DFT results

[r2SCAN+D3(BJ)-ATM] HfNbAg2Ge4 [Imma] (remark: doubtful: it includes the strain energy of another functional's geometry): HfAgGe₂–NbAgGe₂ mixing energy (P4/nmm endmembers as reference) = -6.064 meV/atom